First-principles data

We ran PBEsol+DMFT on Cl_O in SrRu2O6 in #162 (substitution level 1/18) and found that its largest long-lived d-shell local moment in the paramagnetic state is 2.151 μB and its largest instantaneous d-electron local moment is 2.523 μB.